compound	system	theory	remark	forward intrinsic coercive field (maximum-slope estimate from the switching path) [MV/cm]	intrinsic coercive field from the maximum slope of the switching path, backward [MV/cm]
polar orthorhombic (Pca21) ZrO$_2$ with V on 12.5% of the cation sites and N on 6.25% of the anion sites	stress-free, one quasi-random Zr28V4O60N4 cell, uniform polarization reversal through the tetragonal structure	DFT (LDA)	the same calculation in r2SCAN+rVV10 missed its lab check; the polar phase is strongly distorted; a more distorted form of the stress-free polar phase is lower; real films switch at far lower fields	17.0	9.7
Mg- and Mo-codoped o-HfO$_2$ (Pca2₁), Mg at 6.25% and Mo at 6.25% of the cation sublattice	stress-free, one quasi-random Hf28Mg2Mo2O64 cell, uniform polarization reversal with the polar and spacer layers swapping roles	DFT (LDA)	the same calculation in r2SCAN+rVV10 missed its lab check; another path to the same state is lower; real films switch at far lower fields	17.1	15.7
Tb-doped polar orthorhombic HfO$_2$ (Pca2₁) with Tb on 12.5% of cation sites and charge-compensating vacancies on 3.12% of O sites	stress-free, one quasi-random Hf28Tb4O62 cell, uniform polarization reversal with oxygen crossing the cation planes, through Pbcm	DFT-r2SCAN	the same calculation in r2SCAN+rVV10 missed its lab check; real films switch at far lower fields	23.1	30.9
polar orthorhombic Hf$_{0.5}$Zr$_{0.5}$O$_2$ (No. 29) with 3.12% of the anions replaced by N and 1.56% of the O sites vacant to balance charge	(001) film at -2% biaxial strain, one quasi-random Hf16Zr16O61N2 cell, uniform polarization reversal with the polar and spacer layers swapping roles	DFT-PBEsol	the same calculation in r2SCAN+rVV10 missed its lab check; real films switch at far lower fields	12.0	8.3
polar orthorhombic (Pca21) ZrO2 with N on 3.12% of the anion sites and compensating vacancies on 1.56% of the O sites	(111) film at -2% biaxial strain, Zr32O61N2 cell, uniform polarization reversal through the tetragonal structure	DFT-PBEsol	the same calculation in r2SCAN+rVV10 missed its lab check; real films switch at far lower fields	7.9	6.2
polar orthorhombic (Pca21) HfO2 with Tb on 6.25% of the cation sites and compensating vacancies on 1.56% of the O sites	stress-free, one quasi-random Hf30Tb2O63 cell, uniform polarization reversal with oxygen crossing the cation planes, through Pbcm	DFT-PBEsol	the same calculation in r2SCAN+rVV10 missed its lab check; real films switch at far lower fields	18.7	18.4
Al-doped wurtzite Zn$_{0.67}$Mg$_{0.33}$O with Al on 12.5% of cation sites and charge-compensating vacancies on 6.25% of cation sites	stress-free, one quasi-random Zn23Mg16Al6O48 cell, uniform polarization reversal through the layered hexagonal structure	r²SCAN+rVV10	this method missed its lab check; real films switch at far lower fields	9.1	8.4
Gd-doped polar orthorhombic Hf$_{0.5}$Zr$_{0.5}$O$_2$ (Pca2₁) with Gd on 12.5% of cation sites and charge-compensating vacancies on 3.12% of O sites	(001) film at +2% biaxial strain, one quasi-random Hf14Zr14Gd4O62 cell, uniform polarization reversal with oxygen crossing the cation planes, through Pbcm	DFT-PBEsol	the same calculation in r2SCAN+rVV10 missed its lab check; real films switch at far lower fields	17.4	26.9
Y-doped polar orthorhombic HfO$_2$ (Pca2₁) with Y on 6.25% of cation sites and charge-compensating vacancies on 1.56% of O sites	(001) film at -2% biaxial strain, one quasi-random Hf30Y2O63 cell, uniform polarization reversal with the polar and spacer layers swapping roles	DFT-r2SCAN	the same calculation in r2SCAN+rVV10 missed its lab check; real films switch at far lower fields	15.0	11.3
Mg- and Nb-codoped o-HfO$_2$ (Pca2₁), Mg at 6.25% and Nb at 12.5% of the cation sublattice	stress-free, one quasi-random Hf26Nb4Mg2O64 cell, uniform polarization reversal through the tetragonal structure	DFT-PBEsol	the same calculation in r2SCAN+rVV10 missed its lab check; the tetragonal structure is distorted; real films switch at far lower fields	12.1	13.5
Ca-doped polar orthorhombic Hf$_{0.5}$Zr$_{0.5}$O$_2$ (Pca2₁) with Ca on 6.25% of cation sites and charge-compensating vacancies on 3.12% of O sites	(001) film at 0% biaxial strain, one quasi-random Hf15Zr15Ca2O62 cell, uniform polarization reversal with oxygen crossing the cation planes, through Pbcm	r²SCAN+rVV10	this method missed its lab check; real films switch at far lower fields	18.1	18.1
(Mg, Zr)-codoped w-GaN with Mg on 16.7% and Zr on 16.7% of cation sites	(0001) film at +2% biaxial strain, one quasi-random Ga32Mg8Zr8N48 cell, uniform polarization reversal through the layered hexagonal structure	DFT-PBEsol	the same calculation in r2SCAN+rVV10 missed its lab check; real films switch at far lower fields	19.3	19.3
polar orthorhombic (Pca21) ZrO2 with Mg on 3.12% of the cation sites and Mo on 3.12% of the cation sites	stress-free, one quasi-random Zr30MgMoO64 cell, uniform polarization reversal with the polar and spacer layers swapping roles	r²SCAN+rVV10	this method missed its lab check; another path to the same state is lower; real films switch at far lower fields	12.3	12.9
cerium-doped ZrO$_2$ in the polar Pca2_1 phase, Ce on 6.25% of cation sites	(001) film at +2% biaxial strain, one quasi-random Zr30Ce2O64 cell, uniform polarization reversal through the tetragonal structure	DFT-PBEsol	the same calculation in r2SCAN+rVV10 missed its lab check; the tetragonal structure is no minimum here, so the path may pass by others; real films switch at far lower fields	7.8	7.9
titanium-doped Hf$_{0.75}$Zr$_{0.25}$O$_2$ in the polar Pca2_1 phase, Ti on 6.25% of cation sites	stress-free, one quasi-random Hf23Zr7Ti2O64 cell, uniform polarization reversal through the tetragonal structure	DFT-PBEsol	the same calculation in r2SCAN+rVV10 missed its lab check; real films switch at far lower fields	12.7	17.6
polar orthorhombic (Pca21) HfO2 with Y on 6.25% of the cation sites and Nb on 6.25% of the cation sites	(001) film at -2% biaxial strain, one quasi-random Hf28Y2Nb2O64 cell, uniform polarization reversal with the polar and spacer layers swapping roles	DFT-r2SCAN	the same calculation in r2SCAN+rVV10 missed its lab check; real films switch at far lower fields	16.4	17.5